We ran SevenNet-l3i5 (machine-learned potential) on AlB4N5 in I-4m2 and found that its lowest optical phonon at the zone centre (negative if imaginary) is 216.9 cm⁻¹.

When Cu2CaGeTe4 in I-42m is calculated with r²SCAN, the lowest optical phonon at the zone centre (negative if imaginary) is 27.87 cm⁻¹.

We ran r²SCAN on VPSe in Immm (at the lattice parameters of NbPSe) (remark: doubtful) and found that its lowest optical phonon at the zone centre (negative if imaginary) is -75.27 cm⁻¹.

When GaAl2As2Sb in I-4m2 (at 6 GPa) is calculated with GGA-PBEsol, the lowest optical phonon at the zone centre (negative if imaginary) is 51.74 cm⁻¹, the mean lattice thermal conductivity at 300 K is 19.07 W/(m K), the lattice thermal conductivity across the c axis at 300 K is 21.55 W/(m K) and the mean lattice thermal conductivity at 300 K with a single isotope of each element is 19.29 W/(m K).

When Cr2Mn3Al in P4/mmm ((001) in-plane biaxial strain of +3%, no out-of-plane cell relaxation) is calculated with MACE-MPA-0 (machine-learned potential), the lowest optical phonon at the zone centre (negative if imaginary) is 113.0 cm⁻¹.

We ran GGA-PBEsol on ordered Ga0.25Sc0.25In0.5N in Cm (under biaxial strain of -2% in the (100) plane) and found that its lowest optical phonon at the zone centre (negative if imaginary) is 123.4 cm⁻¹.

We ran GGA-PBEsol on RbLi2InBr5Cl in P1 and found that its lowest optical phonon at the zone centre (negative if imaginary) is 38.20 cm⁻¹, its mean electronic relative permittivity is 3.038 and its long-wavelength refractive index (mean over directions) is 1.743.

When NbAs2 in C2/m (-1.5% biaxial strain in the (100) plane) is calculated with r²SCAN, the lowest optical phonon at the zone centre (negative if imaginary) is 137.1 cm⁻¹.